Calculated properties

compound, space group, system, theory, E_vac − EF [eV]
SrIrCoSi2, I-4m2, "(100) surface, 4.0 Å film", r2SCAN, 3.76